DFT results

We ran DFT-r2SCAN on Ga8BiAs7 (F-43m, no. 216) and found that its nearest neighbours (Ga–As) is 2.45 Å and its nearest neighbours (Ga–Bi) is 2.61 Å.